Simulation summary

HfZr2S6 in P-31m
functional: LAK
remark: doubtful: it includes the strain energy of another functional's geometry
E$_f$: -1.83 eV/atom